First-principles data

crystal & space group & case & theory & result \\
\hline
Nb2AlC MAX phase (11-20) surface & P6_3/mmc, no. 194 & 6.2 Å film & GGA-PBEsol & mean distance to the nearest neighbour 2.246 Å; distance between the film's outermost nuclei 4.548 Å; shortest distance between two atoms 2.042 Å \\
Pb1 Sc2 & - & thin (10-10)-oriented layer, about 9 Å thick & WC & density of states within about 0.2 eV of the Fermi level 1.621 states/eV per atom \\
N2 W1 (11-20) surface & P6_3/mmc, no. 194 & 8.8 Å film & GGA-PBE & surface energy 3.30 J/m² \\
Ba2 Ge1 & Pnma, no. 62 & substitutional Al impurity at the Ge site (Al(Ge)), 1 in 8 & GGA-PBEsol & lattice constant a 8.368 Å; lattice constant b 5.334 Å; lattice constant c 10.13 Å; mean distance from the doped site to its 9 nearest neighbours 3.590 Å; change in volume per atom 0.858 % \\
Cd1 Na2 Pb1 & F-43m, no. 216 & substitutional Bi impurity at the Cd site (Bi(Cd)), 1 in 8 & SevenNet-l3i5 (machine-learned potential) & substitution energy -0.19 eV \\
In2 P1 Sb1 (11-20) surface & P3m1, no. 156 & 4.4 Å film & GGA-PBEsol & ionization energy 5.25 eV \\
Nb1 S2 Se2 W1 & P3m1, no. 156 & substitutional Fe impurity at the Nb site (Fe(Nb)), 1 in 4 & PBE+D3(BJ) & substitution energy 1.35 eV \\
Ag4 In2 Sb1 Sn1 & Pmm2, no. 25 & neutral Sb-on-Sn antisite defect (Sb(Sn)), 32-atom cell, from the pure elements & MACE-MPA-0 (machine-learned potential) & formation energy 0.13 eV \\